* adlayer of vtms on Al/Cu-terminated θ-CuAl2(101), 1.88 nm² cell, vtms: vinyltrimethylsilane, SiC5H12: r²SCAN+rVV10//rev-vdW-DF2 (remark: not checked against measurements; the surface itself rearranges; a forced packing, past saturation) mean adsorption energy per adsorbate at 3.7 per nm² (negative values mean binding) -0.57 eV, mean adsorption energy per adsorbate at 4.3 per nm² (negative values mean binding) -0.14 eV